Relaxed structures from a DFT study of these cases:
- the Ti-Ti pair (Ti on Al's site) in RuAl (Pm-3m); CsCl type structure, 108-site supercell
- Ti on Al's site in RuAl (Pm-3m); CsCl type structure, 108-site supercell

They can include metastable forms, forms that only their symmetry keeps from distorting, and reference structures, such as a clean host or a free molecule. Many lattices were held, and may come from another functional. Learned potentials proposed many of the starting structures, and made any amorphous part.

A supercell with Ti in place of Al and Ti in place of Al (52 Al, 54 Ru and 2 Ti atoms), relaxed in r2SCAN:
108
Lattice="8.9484 0 8.9484 0 8.9484 8.9484 -8.9484 0 8.9484" pbc="T T T"
Al -1.483 1.491 4.465
Al 1.491 1.491 4.47
Ru 0.001 0.001 5.966
Ru 2.983 0.004 5.97
Ru 5.965 0.001 5.966
Ru 0.001 2.982 5.966
Ru 2.983 2.978 5.97
Ti -4.433 1.491 7.457
Al -1.488 1.491 7.457
Al 1.486 1.491 7.457
Al 4.479 1.491 7.457
Al -1.483 4.484 7.457
Al 1.491 4.478 7.457
Ru 0.001 0.001 8.948
Ru 2.983 0.004 8.944
Ru 5.965 0.001 8.948
Ru 0.001 2.982 8.948
Ru 2.983 2.978 8.944
Ru 5.965 2.982 8.948
Ru -2.985 5.963 8.95
Ru 0.002 5.968 8.95
Ru -5.966 2.997 8.962
Ru -2.962 3 8.965
Ru -0.021 8.931 8.965
Al -7.464 1.491 10.441
Al -4.467 1.491 10.441
Al -1.483 1.491 10.45
Al 1.491 1.491 10.444
Al 4.475 1.491 10.444
Al 7.449 1.491 10.45
Al -1.478 4.484 10.45
Al 1.496 4.473 10.438
Al 4.47 4.473 10.438
Al -1.505 7.447 10.45
Al -4.471 4.485 10.451
Al 1.488 7.446 10.451
Ru -5.966 0.003 11.927
Ru 2.983 0.003 11.935
Ru -5.966 2.98 11.927
Ru -2.985 2.984 11.929
Ru 0.002 2.984 11.934
Ru 2.983 2.98 11.935
Ru 5.963 2.984 11.934
Ru -5.966 5.966 11.931
Ru -2.985 5.966 11.931
Ru 0.002 5.966 11.931
Ru 2.983 5.966 11.931
Ru 5.963 5.966 11.931
Ru -2.985 8.947 11.934
Ru 0.002 8.947 11.929
Al -4.474 1.491 13.418
Al -1.5 1.491 13.413
Al 1.485 1.491 13.421
Al 4.481 1.491 13.421
Al -7.452 4.473 13.424
Al -4.479 4.473 13.424
Al -1.505 4.484 13.413
Al 1.488 4.485 13.411
Al 4.478 4.485 13.411
Al 7.47 4.484 13.413
Al -4.471 7.446 13.411
Al -1.478 7.447 13.413
Al 1.496 7.459 13.424
Al 4.47 7.459 13.424
Ru -2.984 2.982 14.915
Ru -0.021 3 14.897
Ru 2.983 2.997 14.9
Ru 5.986 3 14.897
Ru -5.966 5.97 14.917
Ru -2.985 5.968 14.912
Ru 0.002 5.963 14.912
Ru 2.983 5.962 14.917
Ru 5.963 5.963 14.912
Ru -5.966 8.934 14.9
Ru -2.962 8.931 14.897
Al -1.494 1.491 16.405
Ti 1.451 1.491 16.405
Al -4.474 4.478 16.405
Al -1.5 4.484 16.405
Al 1.485 4.476 16.405
Al 4.481 4.476 16.405
Al -1.483 7.447 16.405
Al 7.449 7.447 16.405
Al -7.464 7.456 16.405
Al -4.467 7.456 16.405
Al 1.491 7.453 16.405
Al 4.475 7.453 16.405
Ru -0.021 3 17.914
Ru -5.966 5.97 17.894
Ru -2.985 5.968 17.898
Ru 0.002 5.963 17.898
Ru 2.983 5.962 17.894
Ru -5.966 8.934 17.911
Ru -2.962 8.931 17.914
Al -1.505 4.484 19.398
Al 1.488 4.485 19.399
Al -4.471 7.446 19.399
Al -1.478 7.447 19.398
Al 1.496 7.459 19.387
Al 4.47 7.459 19.387
Ru 0.002 2.984 20.877
Ru 0.002 5.966 20.88
Ru -2.985 8.947 20.877
Ru 0.002 8.947 20.882
Al -1.505 7.447 22.361
Al 1.488 7.446 22.36
Ru -0.021 8.931 23.845
Ru 0.002 5.968 23.861

A supercell with Ti in place of Al and Ti in place of Al (52 Al, 54 Ru and 2 Ti atoms), relaxed in r2SCAN:
108
Lattice="8.9484 0 8.9484 0 8.9484 8.9484 -8.9484 0 8.9484" pbc="T T T"
Ru -2.984 0.001 2.984
Al -1.482 1.494 4.469
Al 1.491 1.491 4.472
Ru 2.984 0 5.968
Ru 5.964 0.002 5.966
Ru 0 2.984 5.968
Ru 2.983 2.983 5.97
Ru 0.002 5.964 5.966
Ti -4.467 1.484 7.457
Al -1.493 1.49 7.457
Al 1.488 1.488 7.457
Al 4.475 1.49 7.457
Al -1.488 4.48 7.457
Al 1.49 4.475 7.457
Ru 2.984 0 8.946
Ru 5.964 0.002 8.948
Ru 0 2.984 8.946
Ru 2.983 2.983 8.945
Ru 5.965 2.982 8.946
Ru 0.002 5.964 8.948
Ru 2.982 5.965 8.946
Ru -5.966 2.983 8.98
Ru -2.97 2.996 8.962
Al -4.465 1.482 10.445
Al -1.482 1.494 10.445
Al 1.491 1.491 10.442
Al 4.472 1.494 10.44
Al 7.449 1.483 10.449
Al -1.483 4.483 10.449
Al 1.494 4.472 10.44
Al 4.475 4.475 10.442
Al 1.483 7.449 10.449
Al -1.491 7.457 10.434
Al -7.464 1.485 10.452
Al -4.468 4.481 10.452
Ru -5.963 0.001 11.929
Ru -2.984 0.001 11.93
Ru 2.985 0.001 11.933
Ru -5.966 2.983 11.928
Ru -2.984 2.98 11.929
Ru 0.001 2.985 11.933
Ru 2.983 2.983 11.934
Ru 5.965 2.98 11.933
Ru -2.981 5.967 11.93
Ru 0.001 5.965 11.932
Ru 2.98 5.965 11.933
Ru -0.002 8.947 11.93
Al -4.477 1.494 13.422
Al -1.499 1.483 13.413
Al 1.485 1.485 13.41
Al 4.483 1.482 13.418
Al -7.454 4.472 13.422
Al -4.473 4.475 13.421
Al -1.501 4.472 13.418
Al 1.482 4.483 13.418
Al 4.481 4.481 13.41
Al 7.465 4.483 13.413
Al -4.477 7.447 13.418
Al -1.491 7.457 13.403
Al 1.494 7.467 13.418
Al 4.483 7.465 13.413
Ru 0.003 0.003 14.917
Ru -2.983 2.982 14.916
Ru -0.013 2.97 14.9
Ru 2.983 2.983 14.882
Ru 5.979 2.996 14.9
Ru -5.966 5.965 14.916
Ru -2.982 5.967 14.915
Ru -0.015 5.981 14.898
Ru 2.996 5.979 14.9
Ru 5.963 5.963 14.917
Ru -2.968 8.933 14.898
Ru -0.001 8.947 14.915
Al -1.495 1.486 16.405
Al 1.496 1.496 16.405
Al -4.471 4.477 16.405
Al -1.49 4.475 16.405
Ti 1.484 4.481 16.405
Al 4.47 4.47 16.405
Al -7.463 7.453 16.405
Al -4.473 7.459 16.405
Al -1.491 7.457 16.405
Al 1.49 7.455 16.405
Al 4.48 7.461 16.405
Al 7.457 7.457 16.405
Ru 0.003 0.003 17.894
Ru -0.013 2.97 17.911
Ru -2.982 5.967 17.896
Ru -0.015 5.981 17.913
Ru 2.996 5.979 17.911
Ru 5.963 5.963 17.894
Ru -5.979 8.935 17.911
Ru -2.968 8.933 17.913
Ru -0.001 8.947 17.896
Al -1.501 4.472 19.393
Al 1.482 4.483 19.393
Al -4.477 7.447 19.393
Al -1.491 7.457 19.408
Al 1.494 7.467 19.393
Al 4.483 7.465 19.398
Ru 0.001 2.985 20.878
Ru -2.981 5.967 20.88
Ru 0.001 5.965 20.878
Ru 2.98 5.965 20.878
Ru -0.002 8.947 20.88
Al 1.483 7.449 22.362
Al -1.491 7.457 22.377
Ru 2.97 8.935 23.849

A supercell with Ti in place of Al and Ti in place of Al (52 Al, 54 Ru and 2 Ti atoms), relaxed in r2SCAN:
108
Lattice="8.9484 0 8.9484 0 8.9484 8.9484 -8.9484 0 8.9484" pbc="T T T"
Ru 0.001 0 0.001
Ru 0.014 0.012 2.969
Ru 2.982 0 2.982
Ru -0.001 2.983 2.983
Al -1.485 1.488 4.468
Al 1.498 1.498 4.473
Ru -2.983 0 5.966
Ru 0.013 0.015 5.98
Ru 2.984 0.002 5.967
Ru 5.966 0 5.966
Ru -0.002 2.981 5.966
Ru 2.984 2.981 5.969
Ti -4.484 1.502 7.467
Al -1.495 1.498 7.464
Al 1.497 1.5 7.466
Al 4.476 1.489 7.455
Al -1.485 4.48 7.458
Al 1.488 4.478 7.455
Ru -0.002 0 8.947
Ru 2.984 0.004 8.947
Ru 5.964 0.002 8.948
Ru 0 2.982 8.948
Ru 2.984 2.982 8.947
Ru 5.962 2.981 8.947
Ru -2.983 5.965 8.949
Ru 2.983 5.965 8.948
Ru -2.97 2.997 8.962
Ru -0.001 5.966 8.952
Al -7.455 1.5 10.438
Al -4.471 1.488 10.441
Al -1.485 1.492 10.446
Al 1.488 1.489 10.443
Al 4.466 1.5 10.434
Al 7.458 1.498 10.434
Al -4.483 4.472 10.438
Al -1.483 4.476 10.442
Al 1.502 4.464 10.429
Al 4.476 4.478 10.443
Al 1.489 7.448 10.442
Al -1.495 7.46 10.438
Ru 2.985 0 11.933
Ru 5.951 0.015 11.918
Ru -5.965 2.982 11.927
Ru -2.983 2.984 11.931
Ru -0.001 2.987 11.932
Ru 2.983 2.982 11.931
Ru 5.966 2.981 11.933
Ru -5.966 5.966 11.932
Ru -2.995 5.952 11.917
Ru 0.013 5.953 11.919
Ru 2.979 5.966 11.932
Al -4.475 1.492 13.419
Al -1.491 1.495 13.422
Al 1.485 1.492 13.416
Al 4.468 1.498 13.426
Al -7.453 4.471 13.425
Al -4.481 4.468 13.422
Al -1.495 4.473 13.426
Al 1.489 4.476 13.414
Al 4.473 4.48 13.416
Al 7.466 4.48 13.414
Ti -1.481 7.447 13.412
Al -4.471 7.45 13.416
Al 1.493 7.46 13.426
Al 4.471 7.456 13.422
Ru -2.985 2.982 14.916
Ru 0.001 2.984 14.914
Ru 2.969 2.997 14.902
Ru 5.98 2.996 14.899
Ru -5.964 5.967 14.914
Ru -2.998 5.953 14.929
Ru 0.014 5.952 14.926
Ru 2.982 5.965 14.914
Ru 5.967 5.966 14.912
Al -1.488 1.492 16.406
Al 1.49 1.488 16.402
Al -4.483 4.469 16.414
Al -1.49 4.468 16.412
Al 1.494 4.472 16.414
Al 4.478 4.476 16.402
Al -7.463 7.45 16.406
Al -4.481 7.461 16.412
Al -1.485 7.45 16.402
Al 1.498 7.456 16.412
Al 4.474 7.454 16.406
Al 7.458 7.456 16.409
Ru 0.004 2.982 17.896
Ru 2.97 2.995 17.909
Ru -2.983 5.967 17.895
Ru -0.001 5.966 17.897
Ru 2.983 5.962 17.896
Ru -5.98 8.936 17.911
Ru -2.968 8.934 17.91
Al -1.494 4.471 19.385
Al 1.481 4.485 19.399
Al -1.483 7.448 19.394
Al -4.475 7.45 19.394
Al 1.495 7.459 19.385
Al 4.468 7.456 19.382
Ru -2.979 5.967 20.881
Ru -0.001 5.967 20.881
Ru -2.981 8.947 20.88
Ru -0.002 8.945 20.881
Al 1.486 7.448 22.362
Al -1.494 7.459 22.373
Ru 2.97 8.934 23.848
Ru -0.002 5.967 23.859
Ru -0.001 8.947 23.861
